formula & symmetry & method & net magnetic moment μ [μ_B/atom] \\
\hline
BiHf2P & P63/mmc & r²SCAN & 0.00 \\
NaIO3·H2O & P1 & r2SCAN+rVV10 & 0.00 \\
MoInO4 & C2/m & r2SCAN+rVV10 & 0.00 \\
TcMg2LiN4 & I-42m & r²SCAN & 0.00 \\
YCa2NaO4 & Pmmm & r2SCAN+rVV10 & 0.00 \\
ScS2CN & P4/nmm & r2SCAN+rVV10 & 0.00 \\
Bi2LiNa4K & R-3m & r2SCAN+rVV10 & 0.00 \\
Ca2CuPS & P63/mmc & r²SCAN & 0.00 \\
CaGa2Al2 & I4/mmm & r²SCAN & 0.00 \\
CdFr4P2 & Pnnm & r2SCAN+rVV10 & 0.00 \\
Rh3ScB2 & P6/mmm & r²SCAN & 0.00 \\
GaSbO3 & Pc & r²SCAN & 0.00 \\
Tl2RbBS3 & P21 & r2SCAN+rVV10 & 0.00 \\
Be3Ni4Si & Im-3m & r²SCAN & 0.00 \\
NaKCl2 & I41/amd & r2SCAN+rVV10 & 0.00 \\
Al7Pd2La3 & R-3m & PBEsol & 0.00 \\
CsTeF5 & P1 & r²SCAN & 0.00 \\
SnGd2S5 & Pbam & r2SCAN+rVV10 & 0.00 \\
Cd2AgLuTe4 & I-42m & r2SCAN+rVV10 & 0.00 \\
LuThRh8B8 & P-4m2 & r²SCAN & 0.00 \\
δ-AlLiO2 & - & HSE06 & 0.00 \\
Zn4CaSe4S & Imm2 & HSE06 & 0.00 \\
LiZr2Ni3Bi3 & Imm2 & r2SCAN+rVV10 & 0.00 \\
Ni2Pa & Fd-3m & r²SCAN & 0.00 \\
Ni2YSi2 & I4/mmm & r²SCAN & 0.00 \\
SrAl2O4 & P63 & r²SCAN & 0.00 \\
CdBa2Se3 & Pnma & r2SCAN+rVV10 & 0.00 \\
K6HCl3 & P3m1 & r2SCAN+rVV10 & 0.00 \\
AlPt3Mg2Ge3 & I-4m2 & r²SCAN & 0.00 \\
TiNa2OBr4 & Imm2 & rev-vdW-DF2 & 0.00 \\
NiSc & Pm-3m & r²SCAN & 0.00 \\
CuNi3P8 & P-1 & r²SCAN & 0.00 \\